Simulation summary

PBEsol predicts that RhLaSi3 (I4mm) (+2.4% shear deformation between [100] and [001]) has a lowest zone-center optical phonon frequency (negative if imaginary) of 128.7 cm⁻¹.